Calculated properties

Formula & Symmetry & Method & Result & experiment \\
\hline
AgGaCr2O8 & P-3, trigonal & HSE & high-frequency relative permittivity 3.85; refractive index 1.96; birefringence Δn 0.188; normal-incidence reflectivity from ε∞ 0.106; electronic contribution to the polarizability 18.7 Å³ per formula unit & - \\
TiV3O8 & P1, triclinic & HSE & high-frequency relative permittivity 5.33; refractive index 2.31; birefringence Δn 0.233; normal-incidence reflectivity from ε∞ 0.156; electronic contribution to the polarizability 19.6 Å³ per formula unit & - \\
ZnMn2F6 & P42/mnm, tetragonal & HSE & high-frequency relative permittivity 2.29; refractive index 1.51; birefringence Δn 0.031; normal-incidence reflectivity from ε∞ 0.042; electronic contribution to the polarizability 8.14 Å³ per formula unit & - \\
LaPdF6 & P-1, triclinic & HSE & high-frequency relative permittivity 2.92; refractive index 1.71; birefringence Δn 0.170; normal-incidence reflectivity from ε∞ 0.068; electronic contribution to the polarizability 10.1 Å³ per formula unit & - \\
Cu3TaTe3Se & R3m & HSE & high-frequency relative permittivity 7.51; refractive index 2.74; birefringence Δn 0.092; normal-incidence reflectivity from ε∞ 0.217; electronic contribution to the polarizability 32.5 Å³ per formula unit & - \\
Ca2AsI & R-3m, rhombohedral & r²SCAN and r²SCAN+rVV10 & high-frequency relative permittivity 5.67; ionic dielectric constant 5.56; refractive index 2.38; birefringence Δn 0.098; normal-incidence reflectivity from ε∞ 0.167; electronic contribution to the polarizability 17.7 Å³ per formula unit & - \\
alpha-AgSbS2 & C2/c & r²SCAN & high-frequency relative permittivity 8.28; ionic dielectric constant 6.50; refractive index 2.88; birefringence Δn 0.329; normal-incidence reflectivity from ε∞ 0.234; electronic contribution to the polarizability 16.4 Å³ per formula unit & size of the birefringence = 0.45 (miargyrite, at 589 nm) \\
CsCoCl3·2H2O & Pcca, orthorhombic & r²SCAN+U and HSE06 & high-frequency relative permittivity 2.69; ionic dielectric constant 3.66; refractive index 1.64; birefringence Δn 0.090; normal-incidence reflectivity from ε∞ 0.059; electronic contribution to the polarizability 15.7 Å³ per formula unit & - \\
MgRuO4 & P2/c & PBEsol+U & high-frequency relative permittivity 13.9; ionic dielectric constant 11.5; refractive index 3.73; birefringence Δn 0.750; normal-incidence reflectivity from ε∞ 0.334; electronic contribution to the polarizability 12.4 Å³ per formula unit & - \\
CsLiCrO4 & P21/c & r²SCAN & high-frequency relative permittivity 2.75; ionic dielectric constant 4.49; refractive index 1.66; birefringence Δn 0.018; normal-incidence reflectivity from ε∞ 0.061; electronic contribution to the polarizability 10.8 Å³ per formula unit & - \\
V2Te2O7F2 & P-1, triclinic & r²SCAN+U+rVV10 and HSE06 & high-frequency relative permittivity 4.10; ionic dielectric constant 11.7; refractive index 2.02; birefringence Δn 0.243; normal-incidence reflectivity from ε∞ 0.115; electronic contribution to the polarizability 20.1 Å³ per formula unit & - \\
BaCaAg2P2 & P-3m1 & HSE & high-frequency relative permittivity 10.4; refractive index 3.22; birefringence Δn 0.398; normal-incidence reflectivity from ε∞ 0.277; electronic contribution to the polarizability 25.3 Å³ per formula unit & - \\